Calculations on N on O's site with added F near the interface of amorphous SiO2 on amorphous InGaZnO4 (model 2) (z = 1.5 Å into amorphous InGaZnO4, with z = 0 at interface 1) with r²SCAN (remark: one site in one model; not checked against measurements) yield a binding energy Eb referenced to an isolated F atom, positive for a bound state, with the defect charge unchanged at -1 of 4.49 eV and a binding energy Eb referenced to an isolated F atom, positive for a bound state, for the Fermi level at the conduction band minimum of amorphous InGaZnO4 of 3.99 eV.

Calculations on indium replacing one silicon atom 2.3 Å beneath the tetragonal MoSi2(110) surface terminated by molybdenum and silicon with rev-vdW-DF2 yield a vertical offset of In above the highest atoms of the clean substrate of -2.20 Å, a distance of In from the ideal lattice position of 0.08 Å, a shortest d(In–Si) of 2.64 Å, a shortest d(In–Mo) of 2.68 Å, a Bader effective charge of In of 0.22 e and a greatest distance moved by a host atom of 0.22 Å.

With r²SCAN on r²SCAN+rVV10 geometries, we obtain for intact adsorbed 1,3-dimethylimidazol-2-ylidene on hydroxylated (-111) face of monoclinic-phase ZrO2 bearing 4.5 bridging OH groups per square nanometer (adsorbate coverage of 0.75 per nm²) (remark: a bond of the surface opens) an adsorption-induced vacuum level shift ΔE_vac (relative to the surface without adsorbate) of -0.87 eV.

With r²SCAN, we obtain for substitutional Sc on the Si site at the Si-core vacancy-type Frank partial in silicon carbide [P63mc, No. 186] (4H, 1/4[0001] Burgers vector, ⟨11-20⟩ line, (0001) fault, lowest core configuration found, one defect per 12.3 Å of dislocation line) (remark: not checked against measurements) a (+1/0) transition level above the bulk valence band maximum for the defect at the dislocation core of 0.87 eV, a (0/-1) transition level above the bulk valence band maximum for the defect at the dislocation core of 1.48 eV and a charge transition level ε(0/-1) in the bulk, relative to the VBM of 0.24 eV.

With r²SCAN on r²SCAN+rVV10 geometries, we obtain for a C atom (bonded to O and Co, and to O of the surface) of intact adsorbed dicobalt hexacarbonyl tert-butylacetylene on bare m-HfO2(-111) surface (adsorbate coverage of 0.76 per nm²) (remark: at best metastable, as a reacted form is lower) a Bader effective charge of carbon in the ground state of 1.33 e.

With r²SCAN+rVV10, we obtain for the band of the bend of HfH bonded to two Cl and two O (mixed with the motion of the slab's own bonds; Si-O stretch of OH bonded to Hf and Si; one mode per cell) at the reacting site after the step O-HfCl3* + H2 → O-HfHCl2* + HCl (earlier: HfCl4 binds at O-H and loses Cl as HCl) on alpha-cristobalite SiO2 (101) surface carrying 4.9 × 10¹⁴ single silanols/cm² (A_cell = 1.6 nm²) (remark: such values missed their lab check in r2SCAN+rVV10; the product may have lower forms; less sure, as it couples to atoms that were held) a vibrational frequency in the harmonic approximation of 756 cm^-1 and a harmonic vibrational frequency upon H-to-D isotopic substitution of 556 cm^-1.

With r²SCAN on r²SCAN+rVV10 geometries, we obtain for a surface Al atom (bonded to 6 O; 1.7 Å below the adsorbate-free surface's top heavy atom) beside reacted HCl (split into Cl (on Al) and H (on O)) on α-Al2O3(1-102) after hydroxylation, with 4.1 OH/nm² in terminal and 4.1 OH/nm² in bridging positions (adsorbate coverage of 0.82 per nm²) (remark: other products may be lower) a Bader effective charge of aluminum in the ground state of 2.51 e and an Al Bader charge (core-hole state, incl. hole charge) of 2.97 e.

Calculations on an ordered monolayer of the carboxylic acid C13H26O2 (R-COOH → RCOO* + ½ H2, R = dodecyl) on pristine Ni(111) (1-molecule cell, 4.81 molecules/nm²) with rev-vdW-DF2 (remark: this kind of calculation missed its lab check) yield a monolayer thickness (top atom of the uncoated surface to top atom of the molecules, excluding H) of 15.5 Å.